With PET-OMat-S (machine-learned potential), we obtain for InAl4BN6 in P3m1 a lowest ω_opt(Γ) (< 0 if imaginary) of 62.34 cm⁻¹.

With PBEsol, we obtain for tetragonal Sr2MgMoO6 in I4/m, tetragonal a lowest ω_opt(Γ) (< 0 if imaginary) of 27.11 cm⁻¹, a mean high-frequency relative permittivity of 4.865, a long-wavelength index of refraction (isotropic average) of 2.206 and a birefringence (ne − no) of 0.013.

With MACE-MPA-0 (machine-learned potential), we obtain for orthorhombic Mg2Cu3O5 in Imm2, orthorhombic a lowest ω_opt(Γ) (< 0 if imaginary) of 59.71 cm⁻¹.

With PBEsol, we obtain for tetragonal GeCuPF in P4/mmm, tetragonal a lowest ω_opt(Γ) (< 0 if imaginary) of -105.6 cm⁻¹.

With PBEsol, we obtain for orthorhombic IrNi3 in Pmm2, orthorhombic a lowest ω_opt(Γ) (< 0 if imaginary) of 128.7 cm⁻¹.

With PBE+D3(BJ), we obtain for GeSSe in P21/m a lowest ω_opt(Γ) (< 0 if imaginary) of 88.93 cm⁻¹.

With SCC-DFTB (tight binding), we obtain for BC8 Si (+2% biaxial strain in the (001) plane) a lowest ω_opt(Γ) (< 0 if imaginary) of 172.5 cm⁻¹.

Calculations on tetragonal Re2AuGa in P4/mmm, tetragonal with PET-OMat-S (machine-learned potential) yield a lowest ω_opt(Γ) (< 0 if imaginary) of 117.6 cm⁻¹.